DFT results

According to LAK on r2SCAN geometries, a Zn atom (bonded to 4 O; 1.97 Å from the defect) at an O vacancy (charge 0; the missing O was bonded to 2 Ga and 1 Zn; nearest metals Ga at 1.4 Å, Ga at 1.7 Å, Zn at 2.0 Å, Zn at 3.0 Å and In at 3.2 Å) in amorphous In-Ga-Zn oxide (In:Ga:Zn = 2:1:2) (remark: such values missed their lab check; a learned potential made the glass) has a quadrupole coupling C_Q of ⁶⁷Zn of 17.7 MHz.

According to r²SCAN, a Zn atom (bonded to 5 O; 3.76 Å from the defect) at an O vacancy holding one H (charge -1; as H on metal; the missing O was bonded to 2 Ga and 2 Zn; nearest metals Zn at 1.3 Å, Zn at 1.6 Å, Ga at 2.3 Å, In at 2.8 Å and Ga at 3.2 Å) in a-InGaZnO4 obtained at a quenching rate of 3 K ps⁻¹ (remark: such values missed their lab check; a learned potential made the glass; it may ionize in a larger cell; metals trap two of the electrons, and in HSE06 such forms are almost never as stable as charge +1) has a quadrupole coupling C_Q of ⁶⁷Zn of 12.7 MHz and a field-gradient asymmetry η of 0.53.

According to LAK on r2SCAN geometries, a Zn atom (bonded to 5 O and 1 H; to 5 O without the defect; 1.86 Å from the defect) at interstitial H (charge -1; as H on metal; nearest metals Zn at 1.7 Å, Zn at 1.9 Å, In at 2.2 Å, Zn at 2.7 Å and Ga at 3.5 Å) in a-InGaZnO (In:Ga:Zn = 1:1:2) (remark: such values missed their lab check; a learned potential made the glass; usually not the lowest form at this charge) has a quadrupole coupling C_Q of ⁶⁷Zn of 21.9 MHz.

According to HSE06 on r2SCAN geometries, a Zn atom (bonded to 3 O and 1 H; to 4 O without the defect; 1.82 Å from the defect) at an O vacancy holding one H (charge +1; as H on metal; the missing O was bonded to 1 In, 2 Ga and 1 Zn; nearest metals Ga at 1.8 Å, Zn at 1.9 Å, In at 2.6 Å, Ga at 2.9 Å and Ga at 3.3 Å) in a-InGaZnO (In:Ga:Zn = 1:3:6) (remark: such values missed their lab check; a learned potential made the glass; includes a lasting rearrangement of the glass) has a quadrupole coupling C_Q of ⁶⁷Zn of 23.3 MHz.